DFT results

At the CCSD(T)//ωB97X-D3(BJ) level, the gas-phase dissociative electron attachment e⁻ + SiMe3I → SiMe2I⁻ + CH3 (remark: not checked against measurements) shows a reaction threshold energy from thermochemistry at 0 K of 2.01 eV. According to CCSD(T)//ωB97X-D3(BJ), the gas-phase ion-pair formation e⁻ + AlHMe2 → AlMe2⁺ + H⁻ + e⁻ (remark: not checked against measurements) has a reaction threshold energy from thermochemistry at 0 K of 9.09 eV. At the ωB97M-V//ωB97X-D3(BJ) level, the gas-phase dissociative ionization e⁻ + ZnH(OMe) → ZnH⁺ + OCH3 + 2 e⁻ (remark: not checked against measurements) shows a reaction threshold energy from thermochemistry at 0 K of 11.46 eV. According to B2GP-PLYP-D3(BJ)//ωB97X-D3(BJ), the gas-phase dissociative electron attachment e⁻ + Al(acac)2 → Al(acac)⁻ + acac (acac: acetylacetonato) (remark: not checked against measurements) has a reaction threshold energy from thermochemistry at 0 K of 4.22 eV. At the r2SCAN-D4//ωB97X-D3(BJ) level, the electron-attachment-induced cleavage of vapor-phase MoO2Cl into neutral MoO2 and the atomic chlorine anion (remark: not checked against measurements) shows a reaction threshold energy from thermochemistry at 0 K of 1.06 eV. At the r2SCAN-D4//ωB97X-D3(BJ) level, the gas-phase dissociative electron attachment e⁻ + MoCp2(NH2)2 → MoCp2(NH2) + NH2⁻ (remark: not checked against measurements) shows a reaction threshold energy from thermochemistry at 0 K of 1.48 eV. At the B2GP-PLYP-D3(BJ)//ωB97X-D3(BJ) level, the reaction InF(NH2)2(g) + e⁻ → InF(NH2)⁻(g) + NH2(g) (remark: not checked against measurements) shows a reaction threshold energy from thermochemistry at 0 K of 0.52 eV. At the CCSD(T)//ωB97X-D3(BJ) level, the gas-phase ion-pair formation e⁻ + Cu(PH3) → Cu⁻ + PH3⁺ + e⁻ (remark: not checked against measurements) shows a reaction threshold energy from thermochemistry at 0 K of 9.06 eV. According to B2GP-PLYP-D3(BJ)//ωB97X-D3(BJ), dissociative ionization of gaseous SnF4(NH3) to SnF4⁺ + NH3 + 2e⁻ by electron impact (remark: not checked against measurements) has a reaction threshold energy from thermochemistry at 0 K of 15.42 eV. At the PBE0-D3(BJ)//ωB97X-D3(BJ) level, the gas-phase dissociative ionization e⁻ + Nb(OEt)5 → Nb(OEt)4⁺ + OEt + 2 e⁻ (remark: not checked against measurements; a structure keeps a stray imaginary mode) shows a reaction threshold energy from thermochemistry at 0 K of 8.39 eV. According to B2GP-PLYP-D3(BJ)//ωB97X-D3(BJ), the ionizing collision of an electron with a free SiCl3(NSi2H6) molecule producing SiCl2(NSi2H6) + Cl⁺ + 2e (remark: not checked against measurements) has a reaction threshold energy from thermochemistry at 0 K of 17.60 eV. According to ωB97M-V//ωB97X-D3(BJ), dissociative ionization of gaseous SiCl(NH3) to SiCl⁺ + NH3 + 2e⁻ by electron impact (remark: not checked against measurements) has a reaction threshold energy from thermochemistry at 0 K of 7.95 eV.